Calculations on the reaction W(CH3)6* → W(CH2)(CH3)5* + H* on Si-terminated tetragonal WSi2(112) with rev-vdW-DF2 (remark: this method missed its lab check; only an estimate, as no saddle converged) yield a barrier height from the adsorbed reactant to the transition state of 0.63 eV and a transition-state energy referenced to the vapour-phase reactant of 0.04 eV.